Calculated properties

clean Mo(110) vs. amorphous SiO2 with 4.1 OH/nm², initial uptake of HfCl4 after the inhibitor ethanol (100 Pa; a layer with a one-molecule gap in each cell wherever it stays), precursor partial pressure 10 Pa; transition-state theory on optB88-vdW//r2SCAN+rVV10 (no better than guessing on published processes) (remark: r2SCAN+rVV10 missed its lab check on sticking probabilities; first steps on ideal surfaces, not a film's selectivity; one patch of a glass that a learned potential made; the limits are for a further step that takes 1 s or no time; the slab has a lower form; this approach missed its lab check on selectivity; uptake on Mo(110) is rough); lower limit of log10 of the uptake rate on Mo(110) over that on SiO2 (150 °C) -13.3; lower limit of log10 of the uptake rate on Mo(110) over that on SiO2 (250 °C) -14.0; lower limit of log10 of the uptake rate on Mo(110) over that on SiO2 (350 °C) -14.4; upper limit of log10 of the uptake rate on Mo(110) over that on SiO2 (150 °C) -7.0; upper limit of log10 of the uptake rate on Mo(110) over that on SiO2 (250 °C) -6.4; upper limit of log10 of the uptake rate on Mo(110) over that on SiO2 (350 °C) -5.9